Compound; Symmetry; Case; Method; Remark; Result
rhombohedral CaPuO₄(112̄0); R3̄m, No. 166; 3.8 Å slab; PBEsol+U+SOC; doubtful: it includes the strain energy of another functional's geometry; surface formation energy 0.72 J m-2
IrCoCu2Al6; P3m1; -; HSE12; -; density of states within about 0.4 eV of the Fermi energy 0.186 states/eV per atom
monoclinic ordered Hf₀.₅Zr₀.₅WC₂(010); C2/m, No. 12; 7.9 Å slab; DFT (PBEsol); -; vacuum work function 3.80 eV
PtAu4Cu5; P4/mmm; -; EAM (force field); -; "elastic stiffness coefficient c44 62.42 GPa; Poisson's ratio (Voigt–Reuss–Hill average) 0.368; longitudinal wave speed cL in a polycrystal 3.542 km/s; polycrystalline shear wave velocity 1.620 km/s; Debye temperature from elastic constants 225.0 K"